DFT results

formula  space group  measured  theory  result
Be₅Ir  F4̄3m, no. 216  -  r²SCAN  density 7.55 g/cm³; energy above competing phases -76 meV/atom; cohesive energy 4.79 eV/atom; states at Fermi level 0.30 per eV per atom
KAuO2  Pmmm  density = 7.06 g/cm³ (X-ray powder diffraction)  r²SCAN  density 7.01 g/cm³; energy above competing phases 6 meV/atom; cohesive energy 3.40 eV/atom
IrRu₂LaB₂  Cmmm, no. 65  -  r²SCAN  density 11.28 g/cm³; energy above competing phases 41 meV/atom; cohesive energy 6.57 eV/atom; states at Fermi level 0.52 per eV per atom
Pb₆Tl₂ThBa₃  P3̄m1, no. 164  -  r2SCAN+rVV10  density 9.09 g/cm³; cohesive energy 3.53 eV/atom; states at Fermi level 0.112 per eV per atom
Al₆Be₅O₁₄  P1, no. 1  -  r²SCAN  density 3.47 g/cm³; energy above competing phases 168 meV/atom; cohesive energy 6.24 eV/atom
ZnSr₄Si₇  P3m1, no. 156  -  r²SCAN  density 3.63 g/cm³; energy above competing phases 22 meV/atom; cohesive energy 3.89 eV/atom; states at Fermi level 0.23 per eV per atom
ordered Mg₀.₅Zn₀.₅Sb  P2₁2₁2₁, no. 19  -  r2SCAN+rVV10  density 5.32 g/cm³; cohesive energy 2.47 eV/atom
BaGe₂Te₅  Fd3̄m, no. 227  -  r2SCAN+rVV10  density 5.10 g/cm³; energy above competing phases 78 meV/atom; cohesive energy 3.36 eV/atom
ordered Cd₀.₅Zn₀.₅P₂  Pc, no. 7  -  r2SCAN+rVV10  density 3.94 g/cm³; energy above competing phases 17 meV/atom; cohesive energy 3.09 eV/atom
MgS  F4̄3m, no. 216  MgS (Fm-3m): cohesive energy = 185 kcal/mol (six-coordinate structure); MgS (cubic, Fm-3m): density = 2.68 g/cm³ (theoretical density)  r2SCAN+rVV10  density 2.08 g/cm³; energy above competing phases 58 meV/atom; cohesive energy 4.09 eV/atom
Nb₃Ag₂S₅F  P6₃cm, no. 185  -  r2SCAN+rVV10  density 5.16 g/cm³; energy above competing phases 99 meV/atom; cohesive energy 5.08 eV/atom
Bi₄Au₃Y₃  R3m, no. 160  -  r2SCAN+rVV10  density 10.35 g/cm³; energy above competing phases 80 meV/atom; cohesive energy 4.15 eV/atom; states at Fermi level 0.14 per eV per atom